Simulation summary

Formula & System & Method & Remark & Electronic adsorption energy ΔE_ads, exothermic negative [eV] \\
\hline
SiCl4 adsorbed on α-cristobalite SiO2(101) with 4.9 Si-H per nm² & coverage 0.61 per nm², intact & RPBE-D3//r2SCAN+rVV10 & not checked against measurements & -0.32 \\